Calculated properties

Compound	Space group	System	Method	d_NN(Fe–P) at q = +3 [angstrom]	d_NN(Fe–P) at q = +2 [angstrom]	d_NN(Fe–P) at q = +1 [angstrom]	d_NN(Fe–P) at q = 0 [angstrom]
InAl3P4	P-43m	interstitial Fe, an ordered alloy	r2SCAN	2.31	2.33	2.28	2.30